DFT results

r²SCAN+rVV10 with independent particles and HSE06's gap predicts that matlockite-type BiOI (gap: HSE06, wavelength: 589, thickness: 500) has an electronic permittivity by independent particles of 6.98.
r²SCAN+rVV10 with independent particles and HSE06's gap gives RbTlSbF5 [Cm] (gap: HSE06, wavelength: 589, thickness: 500) an electronic permittivity by independent particles of 2.98.
r²SCAN+rVV10 with independent particles and HSE06's gap predicts that BaBiO2I [Cmcm] (gap: HSE06, wavelength: 589, thickness: 500) has an electronic permittivity by independent particles of 4.50.
r²SCAN with independent particles and HSE06's gap gives CuSi2P3 [Cc] (gap: HSE06, wavelength: 589, thickness: 500) an electronic permittivity by independent particles of 11.65.